Formula  Space group  System  Method  Remark  Result  measured
Ba  Im-3m  at 6 GPa  PBEsol  -  DOS within ~0.2 eV of E<sub>F</sub> 1.122 states/eV per atom  -
AlB2-type TaB2  P6/mmm  -  PBE  -  DOS within ~0.2 eV of E<sub>F</sub> 0.355 states/eV per atom; mean Fermi velocity ⟨v<sub>F</sub>⟩ 8.455 10⁵ m/s  -
rock-salt yttrium monoarsenide  -  -4.5% biaxial strain parallel to (001)  r²SCAN  -  DOS within ~0.2 eV of E<sub>F</sub> 0.090 states/eV per atom; direction-averaged ω<sub>p</sub> 2.275 eV; c-axis unscreened plasma energy 2.072 eV; bulk resistivity × MFP, directional mean 69.38 10⁻¹⁶ Ω m²; basal-plane resistivity scaling figure of merit (ρ<sub>0λ</sub>) 64.59 10⁻¹⁶ Ω m²; ρλ product along [001] 81.44 10⁻¹⁶ Ω m²  -
B11 CuTi  -  -  PW91  -  DOS within ~0.2 eV of E<sub>F</sub> 0.597 states/eV per atom; mean Fermi velocity ⟨v<sub>F</sub>⟩ 3.783 10⁵ m/s  -
rhombohedral elemental antimony  #166  uniaxial strain ∥ [1-100]: +1%, transverse dimensions constant  PBE+D3(BJ)  doubtful  DOS within ~0.2 eV of E<sub>F</sub> 0.084 states/eV per atom  -
GeRu<sub>2</sub>Ti  #123  -  PBEsol  doubtful  DOS within ~0.2 eV of E<sub>F</sub> 0.280 states/eV per atom  -
Na  Im-3m  -  PBEsol  -  DOS within ~0.2 eV of E<sub>F</sub> 0.460 states/eV per atom; mean Fermi velocity ⟨v<sub>F</sub>⟩ 10.64 10⁵ m/s; direction-averaged ω<sub>p</sub> 6.024 eV; bulk resistivity × MFP, directional mean 14.01 10⁻¹⁶ Ω m²  plasma energy = 5.71 eV (bcc, optical)
alpha-ditantalum carbide  -  uniaxial [0001] strain of +2%  PBEsol  -  DOS within ~0.2 eV of E<sub>F</sub> 0.227 states/eV per atom; bulk resistivity × MFP, directional mean 24.60 10⁻¹⁶ Ω m²; basal-plane resistivity scaling figure of merit (ρ<sub>0λ</sub>) 26.09 10⁻¹⁶ Ω m²; ρλ product along [001] 22.08 10⁻¹⁶ Ω m²; energy relative to the unstrained structure 7.539 meV per atom; longitudinal stress in uniaxial tension (+) or compression (−) 8.564 GPa  -
intermetallic TiNb<sub>2</sub>Ru<sub>3</sub>  #123  -  LDA  -  DOS within ~0.2 eV of E<sub>F</sub> 0.992 states/eV per atom  -
hexagonal molybdenum monophosphide  -  +1.5% biaxial strain parallel to (10-10)  PBEsol  -  DOS within ~0.2 eV of E<sub>F</sub> 0.387 states/eV per atom; mean Fermi velocity ⟨v<sub>F</sub>⟩ 6.275 10⁵ m/s; direction-averaged ω<sub>p</sub> 5.488 eV; bulk resistivity × MFP, directional mean 11.14 10⁻¹⁶ Ω m²; energy relative to the unstrained structure 9.393 meV per atom; mean in-plane normal stress in the tension-positive convention 6.952 GPa  -
intermetallic ZnAl  #227  -  PBE  doubtful  DOS within ~0.2 eV of E<sub>F</sub> 0.351 states/eV per atom  -
CNNb<sub>4</sub>Ru<sub>2</sub>  #164  -  PBEsol  -  DOS within ~0.2 eV of E<sub>F</sub> 0.666 states/eV per atom; Voigt–Reuss–Hill shear modulus 89.57 GPa; Young's modulus (Voigt–Reuss–Hill average) 241.2 GPa; elastic stiffness constant C<sub>11</sub> 398.4 GPa; elastic stiffness constant C<sub>12</sub> 193.4 GPa; elastic stiffness constant C<sub>13</sub> 178.0 GPa  -
intermetallic ScNi<sub>2</sub>In  #225  -  LDA  -  DOS within ~0.2 eV of E<sub>F</sub> 0.586 states/eV per atom; mean Fermi velocity ⟨v<sub>F</sub>⟩ 5.016 10⁵ m/s  -
intermetallic Ta<sub>2</sub>Mo<sub>3</sub>  #166  -  r²SCAN  -  DOS within ~0.2 eV of E<sub>F</sub> 0.440 states/eV per atom; Voigt–Reuss–Hill shear modulus 103.2 GPa; Young's modulus (Voigt–Reuss–Hill average) 271.8 GPa; elastic stiffness constant C<sub>11</sub> 381.5 GPa; elastic stiffness constant C<sub>12</sub> 173.1 GPa; elastic stiffness constant C<sub>13</sub> 196.0 GPa  -
C15 LaPt<sub>2</sub>  -  -  r²SCAN  -  DOS within ~0.2 eV of E<sub>F</sub> 0.357 states/eV per atom  -
Au (gold)  #225  -  PBEsol  -  DOS within ~0.2 eV of E<sub>F</sub> 0.283 states/eV per atom; mean Fermi velocity ⟨v<sub>F</sub>⟩ 13.39 10⁵ m/s; Voigt–Reuss–Hill shear modulus 24.67 GPa; Young's modulus (Voigt–Reuss–Hill average) 70.72 GPa; elastic stiffness constant C<sub>11</sub> 194.8 GPa; elastic stiffness constant C<sub>12</sub> 167.5 GPa  shear modulus = 28.5 GPa (polycrystal, hard drawn), Young's modulus = 81 GPa (fcc, 293 K), C11 = 186 GPa (single crystal, 298 K, adiabatic), C12 = 163.1 GPa (fcc, 300 K)